DFT results

| Crystal | Symmetry | Theory | Remark | ΔE_f [eV atom⁻¹] | experimental value |
|---|---|---|---|---|---|
| Sn₃Ba₄O₁₀ | I4/mmm, no. 139 | r2SCAN meta-GGA | - | -2.56 | - |
| MoTaCr₂C₄ | Pmm2, no. 25 | N12 | doubtful: it includes the strain energy of another functional's geometry | -0.06 | - |
| Ge3Pb6C | R3m | mBEEF | doubtful: it includes the strain energy of another functional's geometry | 0.51 | - |
| C7Si5 | Pm | DFT (PBEsol) | - | 0.42 | - |
| Zn₂CdMg₂Se₅ | I4̄m2, no. 119 | DFT (PBEsol) | - | -0.85 | - |
| Ag₄Nb | I4/m, no. 87 | PET-OMat-S (machine-learned potential) | - | 0.28 | - |
| TiAg₂N₂ | P3̄m1, no. 164 | HSE06 hybrid DFT | - | -0.21 | - |
| Ir₃Si | Fm3̄m, no. 225 | SCAN+rVV10 | - | 0.31 | Ir3Si (I4/mcm): formation enthalpy = -0.398 eV/atom (298 K) |
| Mn₂Sr₂CP₂ | C2/m, no. 12 | optB88-vdW | doubtful: it includes the strain energy of another functional's geometry | -0.78 | - |
| HfAg₂Se₃ | C2/m, no. 12 | PET-OMat-S (machine-learned potential) | - | -0.67 | - |
| Sc₃S | R3̄c, no. 167 | r2SCAN meta-GGA | - | -0.97 | - |
| ReTaTe₄ | Pmma, no. 51 | rev-vdW-DF2 | - | -0.18 | - |
| CsMnBr3 | Pm-3m | DFT (PBEsol) | - | -1.31 | - |
| Cs₂TeCl₄Br₂ | I4/mmm, no. 139 | SCAN | - | -1.50 | - |
| Mo₆WTa₅ | Immm, no. 71 | DFT (PBEsol) | - | -0.18 | - |
| ScCsTe₂ | P6₃/mmc, no. 194 | HSE06 hybrid DFT | - | -1.44 | - |
| Al₄ZrTa | F4̄3m, no. 216 | PET-OMAD-S (machine-learned potential) | - | -0.36 | - |
| In₂B₂N₃P | R3m, no. 160 | MS-B86bl | doubtful: it includes the strain energy of another functional's geometry | 0.18 | - |
| Sn₂NiCo₆Si₂ | P3m1, no. 156 | r2SCAN meta-GGA | - | -0.07 | - |
| Zr4FeGa | P4/mcc | DFT (PBEsol) | - | -0.32 | - |
| Cu₄CdCaO₆ | P2₁/m, no. 11 | DFT (PBEsol) | - | -1.07 | - |
| Pd₂Co | Cmcm, no. 63 | MACE-MPA-0 (machine-learned potential) | - | 0.04 | - |
| zinc-blende SrO | F4̄3m, no. 216 | HSE06 hybrid DFT | - | -2.63 | SrO (NaCl type, Fm-3m): formation enthalpy = -592 kJ/mol, or -3.068 eV/atom (298 K) |
| AlB2-type TiB2 | P6/mmm | RPA@r2SCAN | - | -1.05 | formation enthalpy = -72 kcal/mol, or -1.04 eV/atom (298 K) |
| Cu₂LaCaSi₄ | Amm2, no. 38 | HSE06 hybrid DFT | - | -0.50 | - |
| Ca₃Sr₂BaO₆ | C2, no. 5 | HSE06 hybrid DFT | - | -2.65 | - |
| La3Zn2In4 | C2/m | DFT (PBEsol) | - | -0.50 | - |
| Sn₃Se₄ | C2/m, no. 12 | r2SCAN meta-GGA | - | -0.38 | - |
| Fe7Co2Al3 | C2/m | PET-OMat-S (machine-learned potential) | - | -0.24 | - |
| NiCoFe₂Mn | Fmm2, no. 42 | vdW-DF2 | doubtful: it includes the strain energy of another functional's geometry | 0.14 | - |
| Ni₆FeGe | P4/mmm, no. 123 | SCAN | doubtful: it includes the strain energy of another functional's geometry | -0.21 | - |
| SnNiRu₂Si₂ | P4/mmm, no. 123 | SevenNet-l3i5 (machine-learned potential) | doubtful: it relaxed to a cell whose proportions differ from the given one's by over 8% | -0.41 | - |